Simulation summary

ordered Ge1.5Si1.5C2 (space group C2), substitutional tin impurity at the silicon site (Sn_Si) (site 3 of 3), substitution level 1/15 by GFN1-xTB (tight binding) -> density of states within about 0.4 eV of the Fermi energy 0.127 states/eV per atom
Mo2Co2Ni3Si8 (space group R3m), Ge substituting for Si (site 6 of 8), 1 in 24 by optB88-vdW -> density of states within about 0.4 eV of the Fermi energy 0.456 states/eV per atom
BaLa2Se3 (space group P-3m1) by r²SCAN+SOC -> density of states within about 0.4 eV of the Fermi energy 0.451 states/eV per atom
Ta4AuC3 (space group P63/mmc), substitutional indium impurity at the gold site (In_Au), x_In = 16.7% by PBEsol -> density of states within about 0.4 eV of the Fermi energy 0.363 states/eV per atom
Sc2RhGeSi (space group C2/m), neutral Sc vacancy (6-fold site), 30-atom cell by PBEsol -> density of states within about 0.4 eV of the Fermi energy 0.539 states/eV per atom
MgPtSi (space group Pnma), substitutional tin impurity at the silicon site (Sn_Si), substitution level 1/16 by PBEsol -> density of states within about 0.4 eV of the Fermi energy 0.301 states/eV per atom
TaPtCu4 (space group F-43m), substitutional nickel impurity at the copper site (Ni_Cu), x_Ni = 25% by r²SCAN-L (remark: doubtful: the average over energy may be far from the value at the Fermi level itself, and can even change the other way) -> density of states within about 0.4 eV of the Fermi energy 0.486 states/eV per atom
Pd5AgSi (space group P4/mmm), substitutional cadmium impurity at the silver site (Cd_Ag), substitution level 1/4 by r²SCAN+SOC -> density of states within about 0.4 eV of the Fermi energy 0.455 states/eV per atom
SrRh6SiAs3 (space group P-6m2), neutral rhodium vacancy (V_Rh) (12-fold site), 33-atom simulation cell by HSE06 -> density of states within about 0.4 eV of the Fermi energy 0.338 states/eV per atom
YZnGe (space group P63/mmc), substitutional indium impurity at the zinc site (In_Zn), x_In = 25% by MVS -> density of states within about 0.4 eV of the Fermi energy 0.288 states/eV per atom
Y5RhAu4 (space group P4/mmm), neutral yttrium antisite on the gold site (Y_Au) (8-fold site), 40-atom simulation cell by r²SCAN+SOC -> density of states within about 0.4 eV of the Fermi energy 0.650 states/eV per atom
CdSiAs2 (space group P-4m2), substitutional aluminum impurity at the silicon site (Al_Si), substitution level 1/8 by LDA -> density of states within about 0.4 eV of the Fermi energy 0.255 states/eV per atom
ordered W0.5Mo0.5O2 (space group C2/m) by PBEsol -> density of states within about 0.4 eV of the Fermi energy 0.238 states/eV per atom
Hf2MnRh (space group P4/mmm), neutral rhodium antisite on the manganese site (Rh_Mn), 32-atom simulation cell by r2SCAN -> density of states within about 0.4 eV of the Fermi energy 0.419 states/eV per atom
HfTiSe3Te (space group P21/m), neutral selenium interstitial (Se_i), 24-atom simulation cell by HISS -> density of states within about 0.4 eV of the Fermi energy 0.161 states/eV per atom
Mg2TiPd9 (space group P4/mmm) by PBEsol -> density of states within about 0.4 eV of the Fermi energy 0.832 states/eV per atom
NiTl2PbO6 (space group C2), neutral O vacancy (site 2 of 3), 30-atom cell by r²SCAN+rVV10 -> density of states within about 0.4 eV of the Fermi energy 0.223 states/eV per atom, spin polarisation near the Fermi level -5.25 %, net μ_spin per cell 2 Bohr magnetons, maximum spin magnetic moment on a single atom 1.563 Bohr magnetons
AgAl (space group P63/m) by AM05 (remark: doubtful) -> density of states within about 0.4 eV of the Fermi energy 0.194 states/eV per atom
Y2SiSe (space group P4/mmm), neutral yttrium vacancy (V_Y) (next to 2 Se and 4 Si), 32-atom simulation cell by r²SCAN+SOC -> density of states within about 0.4 eV of the Fermi energy 0.322 states/eV per atom
Ge2Si2C (space group Cm) by mBEEF -> density of states within about 0.4 eV of the Fermi energy 0.028 states/eV per atom
Zr7As4 (space group P-1), neutral zirconium vacancy (V_Zr) (site 3 of 8), 44-atom simulation cell by r2SCAN -> density of states within about 0.4 eV of the Fermi energy 0.629 states/eV per atom
Ti2Nb4CN5 (space group P1), neutral titanium vacancy (V_Ti) (next to 6 N), 36-atom simulation cell by r²SCAN+D3(BJ) -> density of states within about 0.4 eV of the Fermi energy 0.380 states/eV per atom
Zr4CuP (space group P4/mcc), neutral zirconium antisite on the copper site (Zr_Cu), 24-atom simulation cell by LDA -> density of states within about 0.4 eV of the Fermi energy 0.889 states/eV per atom
MgIn4Ga4 (space group I4/mmm), neutral indium antisite on the gallium site (In_Ga), 27-atom simulation cell by PBEsol -> density of states within about 0.4 eV of the Fermi energy 0.406 states/eV per atom
Sr2Cu3Al6 (space group P-62m) by PBEsol (remark: doubtful) -> density of states within about 0.4 eV of the Fermi energy 0.427 states/eV per atom
PtAu3 (space group Pmm2) by PBEsol -> density of states within about 0.4 eV of the Fermi energy 0.452 states/eV per atom
TiHf2NbO8 (space group Pmm2), neutral oxygen vacancy (V_O) (site 6 of 8), 24-atom simulation cell by PBEsol -> density of states within about 0.4 eV of the Fermi energy 0.236 states/eV per atom
CaZnAl (space group C2/m), substitutional magnesium impurity at the zinc site (Mg_Zn), substitution level 1/12 by HSE06 -> density of states within about 0.4 eV of the Fermi energy 0.407 states/eV per atom
AlNb2W5 (space group Pm) by HSE06 -> density of states within about 0.4 eV of the Fermi energy 0.484 states/eV per atom
WSnS2Te2 (space group Cm), substitutional antimony impurity at the tellurium site (Sb_Te) (9-fold site), substitution level 1/12 by BEEF-vdW -> density of states within about 0.4 eV of the Fermi energy 0.385 states/eV per atom
Sc5Si2Te (space group Fmmm) by r2SCAN -> density of states within about 0.4 eV of the Fermi energy 1.133 states/eV per atom
δ′-Ti2N (space group I41/amd), substitutional silver impurity at the titanium site (Ag_Ti), substitution level 1/20 by HSE06 -> density of states within about 0.4 eV of the Fermi energy 0.333 states/eV per atom